Simulation summary

Mo4Pd5Pt3 [C2] was studied in r2SCAN meta-GGA, where its calculated band gap equals 0.0 eV.

Within HSE06 hybrid DFT, O substituting for N in SrNiSiN [P4/nmm] (1 in 8) is found to have an energy of substitution of -3.3 eV.

Within r2SCAN meta-GGA, ordered ScSi1.5Ge1.5 [C2/m, #12] is found to have a ρ_calc of 4.633 g/cm3, an average nearest-neighbor distance of 2.513 angstrom, a unit-cell edge length a of 19.66 angstrom, a lattice parameter b of 3.796 angstrom, a c-axis lattice parameter of 7.531 angstrom and an angle β between the conventional lattice vectors a and c of 90.02 deg.

Ba5Bi2O2 [C2/m] was studied in MACE-MPA-0+D3(BJ) (machine-learned potential) (remark: without LO-TO splitting), where its maximum zone-center phonon frequency (no LO-TO splitting) equals 298 cm^-1.

an In5NP2Sb2(11-20) slab [R3m, #160] (8.4 Å film) was studied in HSEsol, where its calculated minimum vertical band gap equals 0.932 eV.

an Ir5Co4(100) slab [I4/mmm, #139] (7.8 Å film) was studied in optB88-vdW (remark: not the ground state), where its magnetization M equals 0.8 μ_B/atom.

Rb2PBr5 [I4mm, #107] was studied in r2SCAN meta-GGA, where its unit-cell edge length a equals 7.823 angstrom, its c-axis lattice parameter equals 9.358 angstrom, its ρ_calc equals 3.487 g/cm3, its average nearest-neighbor distance equals 2.765 angstrom and its shortest interatomic distance equals 2.242 angstrom.

A neutral Na vacancy in NaInP [C2/m, #12] (36-atom cell, from the pure elements) was studied in r2SCAN meta-GGA, where its E_f equals 1.5 eV.

Within DFT-LDA, MgMn2P2O8F2 [P-1, #2] is found to have a calculated widest DOS gap near the Fermi level E_F of 0.410 eV and a calculated E_LUMO − E_HOMO of 0.410 eV.

Within vdW-DF3-opt1, a Cs3Te2Se2(110) slab [P-1, #2] (13.1 Å film) is found to have an electron work function of 3.7 eV.

Within HSE06 hybrid DFT, Sb incorporated on the Hg sublattice in Ag2HgSiS4 [I-42m, #121] (1 in 4) is found to have a calculated E_LUMO − E_HOMO of 0.000 eV.

Within DFT (PBEsol), a neutral Cu-on-Zr antisite in Zr3NiCu2Al3 [P31m, #157] (27-atom cell, from the pure elements) is found to have an E_f of 2.2 eV.